First-principles data

When manganese replacing gallium in wurtzite gallium nitride (charge -1, spin 5/2, about C3v symmetry, nucleus: Ga with 4 N at 1.95 Å, 5.18 Å from the atom with the most spin) is calculated with HSE06 hybrid DFT (remark: the isotropic part lacks core polarization), the gallium-69 contact hyperfine constant is 1.83 MHz and the ⁶⁹Ga anisotropic hyperfine parameter b (A∥ = a + 2b) is 0.24 MHz.